DFT results

MgSnO3 (space group R32); PBE0@PBE; theoretical bandgap 4.68 eV; vs observed: MgSnO3 (phase not stated): optical gap = 3.38 eV (film, direct allowed, spray-deposited from 1:1 Mg:Sn solution, annealed at 500 C, Tauc plot)